Simulation summary

RbHgSb [P63/mmc] / r²SCAN+rVV10 / electric field gradient V$_{zz}$ at Hg: 45.6 ×10²¹ V/m² / quadrupole asymmetry parameter for mercury: 0.00
RhPd$_{2}$Pt$_{6}$ [C2/m] / r2SCAN / electric field gradient V$_{zz}$ at Pd: -0.55 ×10²¹ V/m² / quadrupole asymmetry parameter for palladium: 0.45 / absolute value of eQV_zz/h at the palladium nucleus: 8.81 MHz / highest nuclear quadrupole resonance frequency of palladium: 2.55 MHz
IrPtGe$_{2}$ [P2$_{1}$/m] / r2SCAN / electric field gradient V$_{zz}$ at Ir: 12.1 ×10²¹ V/m² / quadrupole asymmetry parameter for iridium: 0.58 / absolute value of eQV_zz/h at the iridium nucleus: 239 MHz / highest nuclear quadrupole resonance frequency of iridium: 126 MHz / electric field gradient V$_{zz}$ at Pt: 14.8 ×10²¹ V/m² / quadrupole asymmetry parameter for platinum: 0.99
Li$_{4}$PdIrO$_{6}$ [C2] / r2SCAN / electric field gradient V$_{zz}$ at Ir: -26.5 ×10²¹ V/m² / quadrupole asymmetry parameter for iridium: 0.07 / absolute value of eQV_zz/h at the iridium nucleus: 524 MHz / highest nuclear quadrupole resonance frequency of iridium: 262 MHz
FrOsF$_{6}$ [R-3m] / r2SCAN / electric field gradient V$_{zz}$ at Os: -1.89 ×10²¹ V/m² / quadrupole asymmetry parameter for osmium: 0.00 / absolute value of eQV_zz/h at the osmium nucleus: 39.3 MHz / highest nuclear quadrupole resonance frequency of osmium: 19.7 MHz
KHgCrF$_{6}$ [P-31c] / r²SCAN+U / electric field gradient V$_{zz}$ at Hg: 15.8 ×10²¹ V/m² / quadrupole asymmetry parameter for mercury: 0.00
YIr$_{2}$In$_{7}$ [I4/mmm] / r2SCAN / electric field gradient V$_{zz}$ at Ir: -4.22 ×10²¹ V/m² / quadrupole asymmetry parameter for iridium: 0.00 / absolute value of eQV_zz/h at the iridium nucleus: 83.3 MHz / highest nuclear quadrupole resonance frequency of iridium: 41.7 MHz
Rb3HgMn2Cl9 [P-3m1] / r²SCAN+U+rVV10 / electric field gradient V$_{zz}$ at Hg: -0.77 ×10²¹ V/m² / quadrupole asymmetry parameter for mercury: 0.00 / absolute value of eQV_zz/h at the mercury nucleus: 7.20 MHz / highest nuclear quadrupole resonance frequency of mercury: 3.60 MHz
RbAu(SeO$_{4}$)$_{2}$ [C2/m] / r2SCAN / electric field gradient V$_{zz}$ at Au: -5.32 ×10²¹ V/m² / quadrupole asymmetry parameter for gold: 0.25
Pd$_{3}$IrSe$_{8}$ [R-3m] / r²SCAN+rVV10 / electric field gradient V$_{zz}$ at Ir: 11.6 ×10²¹ V/m² / quadrupole asymmetry parameter for iridium: 0.00 / absolute value of eQV_zz/h at the iridium nucleus: 229 MHz / highest nuclear quadrupole resonance frequency of iridium: 115 MHz
IrGa [C2/m] / r2SCAN / electric field gradient V$_{zz}$ at Ir: 3.28 ×10²¹ V/m² / quadrupole asymmetry parameter for iridium: 0.03 / absolute value of eQV_zz/h at the iridium nucleus: 64.8 MHz / highest nuclear quadrupole resonance frequency of iridium: 32.4 MHz
MgAuIn$_{2}$ [Cmcm] / r2SCAN / electric field gradient V$_{zz}$ at Au: 4.50 ×10²¹ V/m² / quadrupole asymmetry parameter for gold: 0.55